Calculated properties

When B on the O site (BO) in wurtzite ZnO [P63mc] (charge +3, B relaxed off the site, like an interstitial beside a vacancy) is calculated with PBEsol (partly with r2SCAN force constants) + T-matrix (remark: not checked against measurements; the defect's scattering is probably a little low; a charged defect's resonance can depend on the cell's size; from a small supercell, whose images affect the defect strongly; the force constants are rough), the lowest-lying phonon scattering resonance frequency, phase-shift derived, sharp or broad is 1.7 THz.

We ran PBEsol on r2SCAN geometries on the Ru interstitial (Ru_i) in hexagonal TaN [P-62m] (remark: not checked against measurements; may not be converged with the cell's size) and found that its heat of solution of Ru from bulk ruthenium is 7.90 eV.

We ran TASK on V_O close to the interface of SiO2 with unstrained Si0.25Ge0.75(001) (4.0 Å into the amorphous SiO2 from interface 1, at a site bonded to 2 Si) (remark: one site in one model; one charge is only metastable; the same calculation in HSE06 missed its lab check) and found that its (+1/0) charge transition level above the VBM of Si0.25Ge0.75 is -3.26 eV.

When an In atom (bonded to 6 O at 2.11 to 2.41 Å) in amorphous In-Zn oxide (In:Zn = 1:2) (defect-free, quenched sample 4) is calculated with HSE06 on r2SCAN geometries (remark: such values missed their lab check, which had only other elements; a learned potential made the glass; the sign means little, as η is near 1), the ¹¹⁵In quadrupolar coupling constant C_Q is 194 MHz.